First-principles data

Q: What does r2SCAN+rVV10 give for Hg3K2Se4 (Pbcn)?
A: The calculated band-gap energy is 1.58 eV.